Calculated properties

formula & case & method & remark & free-surface segregation energy from a substitutional site in bulk Ir (negative if bound) (solute on the Ir fracture surface) [eV] \\
\hline
Mn at the coincidence interface of Ir(111) with N-terminated wurtzite AlN(000-1) & one solute atom per 0.77 nm², matched at 4:3 surface cells, rotated by 30°, AlN strained by 1% and 1% & DFT (r2SCAN) & not checked against measurements; an idealized interface, with no sites tried inside the AlN; the fracture surfaces are metastable & -0.72 \\